First-principles data

Crystal; Symmetry; Theory; Remark; Net moment [μB/atom]; measured
BaCuTeF; P4/nmm; r2SCAN; -; 0.00; -
monoclinic InGa3Nb12O36; Cm; r2SCANh; -; 0.00; -
orthorhombic Sc3Ni2Si3; Cmcm; r2SCAN; -; 0.00; -
trigonal Hf6N; P-31c; r2SCAN; -; 0.00; -
cubic VRu4Si3; Im-3m; r2SCAN; the magnetic order is undecided; 0.12; -
tetragonal Ba24GaV7O40; I-4m2; r2SCAN+U; the magnetic order is undecided; 0.00; -
LiScCr2O8; I-4m2; r2SCAN+U; -; 0.00; -
tetragonal LaScAu; P4/nmm; r2SCAN+rVV10; -; 0.00; -
K2Zn3S4; Ibam; r2SCAN; -; 0.00; -
LiScSiO4; Pnma; HSE06; -; 0.00; -
triclinic Sr16Mn7RhMo8O48; P1; r2SCAN+U; the magnetic order is undecided; 0.00; -
hexagonal ThSi2; P6/mmm; r2SCAN; -; 0.00; -
Au7Hg; Fm-3m; PBEsol; -; 0.00; -
triclinic PdAg2Au2; P-1; r2SCAN; -; 0.00; -
monoclinic Cu13Ge2; C2/m; r2SCAN; -; 0.00; -
monoclinic Ni2CrTe3; P2_1/m; r2SCAN+rVV10; -; 0.00; -
Zr7OsPd16Ga8; Fm-3m; r2SCAN; the magnetic order is undecided; 0.00; -
monoclinic V2Mo2O11; C2/c; r2SCAN+U; -; 0.00; -
monoclinic Rb4RuO4; C2/m; r2SCAN; the magnetic order is undecided; 0.00; -
rhombohedral Ba2PdCu; R3m; r2SCAN; -; 0.00; -
tetragonal AgZn15Sn16Sb32; P-4; PBEsol; -; 0.00; -
monoclinic K2Ni2TeO6; C2/m; r2SCAN+U; -; 0.00; -
tetragonal Fe2Ni3; I4/mmm; r2SCAN; -; 1.55; Fe0.4Ni0.6 (alloy, Fm-3m): saturation moment per atom = 1.45 μB
monoclinic YCuTeS; P2_1/c; r2SCAN+rVV10; -; 0.00; -